stepped 4H-SiC(0001) surface with bilayer steps, H-terminated except at the reaction site, reaction H(g) + Cl* → HCl(g) (abstraction by a radical) at a surface C atom at a step's edge, with an H-terminated C neighbour, 2.62 nm² supercell; r2SCAN+rVV10; transition-state interatomic distance of the H–Cl bond made in the reaction 2.00 Å; d(C–Cl) at the TS (bond cleaved) 1.89 Å; lower-bound estimate of the transition structure's imaginary frequency 340 1/cm